Calculated properties

Task: estimate the DFT-r2SCAN result for cubic RhPt3 (111) (space group No. 221) (6.7 Å thick layer).
Answer: surface energy 1.89 J m⁻²